Simulation summary

BH3 adsorbed on Mo(110) precovered with 7.1 F per nm², 1.12 nm² cell by rev-vdW-DF2 (remark: the layer rearranges into a higher form than its reference, and a lower one may exist) → nearest-neighbour B_ads–Mo_surf distance 2.30 Å, nearest-neighbour H_ads–Mo_surf distance 1.96 Å, longest B-H bond length in the adsorbate 1.29 Å